First-principles data

Within LAK on r2SCAN geometries, a Zn atom (bonded to 4 O; 2.42 Å from the defect) at interstitial H (charge -1; as a hydroxyl; nearest metals Zn at 2.3 Å, Zn at 2.4 Å, Ga at 3.0 Å, In at 3.0 Å and Zn at 3.0 Å) in low-density amorphous InGaZnO4 (5.53 g/cm³) (remark: such values missed their lab check; a learned potential made the glass; metals trap two of the electrons, and in HSE06 such forms are almost never as stable as charge +1; includes a lasting rearrangement of the glass; the sign means little, as η is near 1) is found to have a C_Q (e²qQ/h) of ⁶⁷Zn of 3.8 MHz.